Calculations on titanium substituted on the Al sublattice at the symmetric (101)[010] tilt grain boundary in θ-CuAl2 (1.08 solute atoms per nm²) with PBEsol (remark: not checked against measurements; a lower structure of the clean boundary exists) yield an E_seg at the most stable site vs. the same site type in bulk CuAl2 (negative if bound) of -0.09 eV.